Calculated properties

Within r2SCAN, a (100)-oriented orthorhombic TlAgS surface [Pnma] is found to have an IP of 3.92 eV.
Within r2SCAN, hexagonal HfAuIn [P6̄2m] is found to have a formation enthalpy of -0.39 eV/atom.
PtGe [P63/mmc] was studied in r2SCAN, where its mass per unit volume equals 12.98 g/cm³, its decomposition energy (negative if stable) equals 33 meV atom⁻¹, its cohesive energy equals 5.22 eV/atom and its electronic density of states at the Fermi level N(EF) equals 0.41 per eV per atom.
hexagonal Mg₄Zn₃O₇ [P6₃] was studied in r2SCAN, where its formation enthalpy equals -2.34 eV/atom.
monoclinic Ba₂Hf₃O₈ [C2/m] was studied in r2SCAN+U, at the ground state's structure, where its estimated depth of the Ce³⁺ 5d level below the conduction band edge equals 0.45 eV.
The C_N defect in monoclinic CuAlZrSiN₄ [Pc] was studied in the study of a defect in DD-RSH-CAM (with r2SCAN's lattice and size correction), where its defect acceptor level above the VBM (DD-RSH-CAM) equals 2.02 eV and its deepest defect level from the nearest band edge (DD-RSH-CAM) equals 1.91 eV.
pyrochlore Gd₂Pd₂O₇ was studied in r2SCAN, where its bulk modulus B0 equals 196 GPa.
Within r2SCAN+rVV10, Pb3SnTe4 [P4/mmm] is found to have a bulk modulus B0 of 45 GPa.
cubic Mg₂Co₁₂Ni₈AlB₆ [F4̄3m] was studied in r2SCAN, where its mass per unit volume equals 7.62 g/cm³, its decomposition energy (negative if stable) equals 35 meV atom⁻¹, its cohesive energy equals 4.98 eV/atom and its electronic density of states at the Fermi level N(EF) equals 0.74 per eV per atom.
Within HSE06, trigonal YBiAsI₃ [P3] is found to have a theoretical Eg (direct) of 1.80 eV and a theoretical E_gap with SO coupling of 1.02 eV.
triclinic Cs₃CoFeWN₄ [P1̄] was studied in HSE06, where its theoretical Eg (direct) equals 2.04 eV.
rhombohedral Pt₅₀SnBi [R3̄] was studied in r2SCAN, where its bulk modulus B0 equals 259 GPa.
tetragonal Ba₃HfSn₂O₉ [P4/mmm] was studied in HSE06, where its theoretical energy band gap equals 3.17 eV.
Within r2SCAN, Ta8Ni33Te8 [P4mm] is found to have a bulk modulus B0 of 95 GPa.
Within HSE06, AgAlSnSe4 [I-4] is found to have a theoretical Eg (direct) of 2.13 eV, a mass per unit volume of 4.88 g/cm³ and a decomposition energy (negative if stable) of 2 meV atom⁻¹.
Within r2SCAN+rVV10, a (130)-oriented orthorhombic CsDyMgSe₃ surface [Cmcm] is found to have a surface energy σ of 0.46 J/m2.
rhombohedral NaLiSbAsO₆ [R3] was studied in r2SCAN+rVV10, where its formation enthalpy equals -1.78 eV/atom.
The (001) surface of K2TlIn9Ga6O24 [C2/m] was studied in r2SCAN, where its surface energy σ equals 0.31 J/m2.
Within r2SCAN+rVV10, monoclinic TiGe₂F₈ [P2₁/c] is found to have a theoretical energy band gap of 3.33 eV.
orthorhombic Cs₂AuF [Pnma] was studied in a fit to the RPA's screening (on r2SCAN's bands), where its screening wavenumber equals 1.17 Å⁻¹.
Within r2SCAN with the RPA's correction, the V_Sn (q = 0) defect in cubic Zr₃Au₄Sn₄ [P4̄3m] is found to have a RPA-corrected tin vacancy formation energy of 3.77 eV.
Within r2SCAN+U, the (10-1) surface of Be2NiAl2GeO8 [P21/m] is found to have a surface energy σ of 1.92 J/m2.
Within r2SCAN+rVV10, tetragonal KLa₂GdO₄I₂ [P4/mmm] (remark: the magnetic order is undecided) is found to have a maximum on-site magnetic moment of 6.91 μ_B, a saturation magnetization of 0.35 T and a ferromagnetic stabilization energy relative to the lowest competing magnetic order of 0.0 meV per magnetic atom.
Within r2SCAN, a (0001)-oriented rhombohedral LuAgS₂ surface [R3̄m] is found to have an IP of 5.00 eV.